Calculated properties

Compound  Symmetry  Case  Functional  Remark  Result  experiment
rhombohedral GeSb₂S₂Te₂  R3m, #160  2D sheet, 1 layer  optB88-vdW  -  energy of cleavage 0.70 J m⁻²  -
In2SeS  P-3m1  sheet, 3 layers  HSEsol  doubtful  E_vac − E_CBM 4.65 eV  -
tetragonal ordered SrZr₀.₅Ti₀.₅O₃  I4/m, #87  (100) facet, 11.2 Å film  PBEsol  -  specific surface energy 1.10 J m⁻²  -
Sn2STe  R-3m  (11-20) surface, 8.5 Å film  PBEsol  -  E_vac − E_CBM 3.91 eV  -
hexagonal KSn₂AsBr₂  #187  neutral arsenic-on-bromine antisite defect, 24-atom cell, from the pure elements  PBE  doubtful  formation energy E_f 2.45 eV  -
monoclinic ordered Ag₂Se₀.₅Te₀.₅  Pc, #7  (010) facet, 4.3 Å film  r2SCAN  -  E_vac − E_CBM 3.67 eV  -
tetragonal ordered Ba₀.₅Sr₀.₅Au₂O₄  I4̄, #82  -  LDA  -  electron band mass 2.47 m₀  -
rhombohedral PbCdTe₂  R3̄m, #166  -  PBEsol  -  unit-cell edge length a 4.406 Å; cell parameter along the c axis 21.47 Å  -
monoclinic GaAl₂N₃  Cm, #8  neutral point defect V(N) (site 2 of 6), 36-atom cell, from the pure elements  PBE  doubtful: it includes the strain energy of another functional's geometry  formation energy E_f 5.67 eV  -
B3 aluminum arsenide  -  (110) facet, 10.1 Å film  PBEsol+D3  -  calculated bandgap 0.69 eV  bulk AlAs (cubic, F-43m): band gap 2.16 eV (indirect)
cubic ordered Al₀.₇₅Ga₀.₂₅P  P4̄3m, #215  -  rSCAN  -  electron band mass 0.43 m₀  -
rhombohedral Nb₂CN  R3̄m, #166  -  PBEsol  -  unit-cell edge length a 3.128 Å; cell parameter along the c axis 15.33 Å  -
rock-salt lanthanum arsenide  Fm3̄m, #225  point defect Ca(La), 12.5% Ca  PBE  -  DOS near EF (about ±0.4 eV) 0.326 states/eV per atom  -
molybdenum ditelluride  -  point defect Sb(Te) in a sheet, 1 in 24  PBEsol  doubtful  vacuum work function 4.90 eV  -
Sr4Nb2TiPbO12  P4/mmm  -  PBEsol  -  volume per atom 13.8 Å3/atom  -
tetragonal lead telluride  I4/mmm, #139  neutral point defect V(Pb), under +1% of biaxial strain in the (001) plane, 32-atom cell, Pb-rich  PBEsol  doubtful  formation energy E_f 2.21 eV  -
monoclinic ordered In₀.₅Al₀.₅GaO₃  Cm, #8  -  PBE  doubtful: it includes the strain energy of another functional's geometry  heat of formation -1.98 eV/atom  -
Ta2NbC3  P-3m1  (10-10) surface, 5.5 Å film  PET-MAD-S 1.6 (machine-learned potential)  -  specific surface energy 3.60 J m⁻²  -
β-silicon nitride  P6₃/m, #176  (0001) facet, 7.3 Å film  LDA  -  ionization potential (IP) 6.20 eV  -
monoclinic RhNi₂Al₃  C2/m, #12  -  PBEsol  -  heat of formation -0.79 eV/atom  -
SOD-magnesium oxide  -  (001) facet, 3.8 Å film  HSEsol  -  calculated lowest direct band-gap energy E_dir 0.732 eV  bulk MgO (rocksalt, Fm-3m): band gap 7.77 eV (300 K)
rhombohedral ordered CdSe₀.₂Te₀.₈  R3m, #160  -  SevenNet-0 (machine-learned potential)  -  bulk modulus 35 GPa  -
triclinic RuOs₃GeSn₃  P1, #1  -  SCAN  doubtful: it includes the strain energy of another functional's geometry  heat of formation 0.31 eV/atom  -
Ta3Nb2  C2/m  -  LDA  -  unit-cell edge length a 10.24 Å; cell parameter along the b axis 3.247 Å; cell parameter along the c axis 7.255 Å; crystal density 14.14 g/cm^3; average nearest-neighbor distance 2.790 Å; ∠(a, c) of the conventional cell 134.8 °  -